First-principles data

Compound; Case; Theory; Remark; Ta 4f7/2 core-level shift with respect to the substrate line [eV]
bare cubic TaN(100), distorted; "surface Ta atom (bonded to 5 N, and to O of the adsorbate; 0.6 Å below the adsorbate-free surface's top heavy atom; one of 2 alike) beside intact adsorbed HCOOH, coverage 0.65 per nm²"; RPBE ΔSCF on r²SCAN+rVV10 geometries; "its lab check passed, but had no case like this; the thin slab distorts; the surface is metastable, as it has a lower form; the slab is probably too thin, so it may be 0.4 eV off; at best metastable, as a reacted form is lower"; -0.18